Simulation summary

compound	symmetry	system	method	remark	result
Ca3Ag2Zn2P4	P-3m1	neutral Ag_{P} defect (3-fold site), 33-atom supercell, referenced to the pure elements	PET-OMat-S (machine-learned potential)	-	energy of formation 2.69 eV
RbCuCl3 (rubidium copper trichloride)	I4/mmm	-	HSE12s	doubtful: the cells may be in different spin or electronic states, so their differences needn't come from the stated change	calculated largest energy gap near the Fermi level 3.730 eV
BaIrIn2	R3m	-	DFT-HSE06	-	calculated electronic band gap 0.00 eV
TaNb3As2P2	Cm	-	PET-OMat-S (machine-learned potential)	-	ΔHf -0.80 eV atom⁻¹